Calculated properties

## Na6Nb5SbF36 in P1, no. 1
optB86b-vdW results
ρ_calc: 3.36 g cm⁻³
E_compound − E_competing phases: 46 meV per atom

## Ta4W18AsP in P4mm, no. 99
PBEsol results
ρ_calc: 18.14 g cm⁻³
E_compound − E_competing phases: 84 meV per atom
DOS at EF: 0.33 per eV per atom

## BiCuS in Pnma
revTPSS results
ρ_calc: 7.85 g cm⁻³
DOS at EF: 0.34 per eV per atom

## In2Mo3O12 in Pbcn, no. 60
r2SCAN results
ρ_calc: 3.74 g cm⁻³
E_compound − E_competing phases: -38 meV per atom
cohesive energy per atom: 5.32 eV atom⁻¹

## CaC2 in I4/mmm
r2SCAN results
ρ_calc: 2.23 g cm⁻³
cohesive energy per atom: 5.91 eV atom⁻¹
experiment: density = 2.22 g/cm³ (tetragonal, 298 K)

## Hf18C12Te5 in P-31m, no. 162
r2SCAN results
ρ_calc: 11.76 g cm⁻³
E_compound − E_competing phases: 91 meV per atom
cohesive energy per atom: 7.12 eV atom⁻¹
DOS at EF: 0.31 per eV per atom

## inverse spinel NiGa2O4 in P4_122, no. 91
r2SCAN results
ρ_calc: 6.16 g cm⁻³
E_compound − E_competing phases: -42 meV per atom
cohesive energy per atom: 4.93 eV atom⁻¹

## Lu2Mg3O6 in C2/c, no. 15
r2SCAN results
ρ_calc: 6.65 g cm⁻³
E_compound − E_competing phases: 139 meV per atom
cohesive energy per atom: 6.04 eV atom⁻¹

## MnFe3N5 in P3m1, no. 156
r2SCAN results
ρ_calc: 5.37 g cm⁻³
E_compound − E_competing phases: 253 meV per atom
cohesive energy per atom: 4.55 eV atom⁻¹
DOS at EF: 0.39 per eV per atom

## ReGe2 in C2/m, no. 12
r2SCAN results
ρ_calc: 11.40 g cm⁻³
E_compound − E_competing phases: 34 meV per atom
cohesive energy per atom: 5.07 eV atom⁻¹
DOS at EF: 0.38 per eV per atom

## TmBiS3 in P2_13, no. 198
r²SCAN+rVV10 results
ρ_calc: 6.13 g cm⁻³
E_compound − E_competing phases: 67 meV per atom

## HfTi2O3 in P-62m, no. 189
r2SCAN results
ρ_calc: 8.17 g cm⁻³
cohesive energy per atom: 6.82 eV atom⁻¹
DOS at EF: 0.072 per eV per atom

## Au2TeBr6 in R-3, no. 148
r²SCAN+rVV10 results
ρ_calc: 6.39 g cm⁻³
E_compound − E_competing phases: 106 meV per atom
cohesive energy per atom: 2.28 eV atom⁻¹

## LT-ZrMo2O8
r2SCAN results
ρ_calc: 3.42 g cm⁻³
E_compound − E_competing phases: 8 meV per atom
cohesive energy per atom: 6.13 eV atom⁻¹
experiment: ZrMo2O8 (phase not stated): density = 3.9 g/cm³

## Li24V8O31(O2) in Cm, no. 8
r2SCAN results
ρ_calc: 2.69 g cm⁻³
E_compound − E_competing phases: 24 meV per atom
cohesive energy per atom: 5.09 eV atom⁻¹

## Pd4Ag5 in I4/mmm, no. 139
r2SCAN results
ρ_calc: 11.04 g cm⁻³
E_compound − E_competing phases: 5 meV per atom
cohesive energy per atom: 3.49 eV atom⁻¹
DOS at EF: 0.29 per eV per atom